Computed values

Calculations on NaLaO2 in I41/amd with HSEsol yield a calculated band gap of 4.45 eV. With HSE06, we obtain for a Te5Se(100) slab in C2 (5.9 Å film) a calculated band gap of 0.63 eV.